DFT results

| Compound | Space group | Method | Average Pd-site bond length (8 nearest neighbors) [angstrom] |
|---|---|---|---|
| AuPd3Sn4 | C2/m, No. 12 | PBE | 2.796 |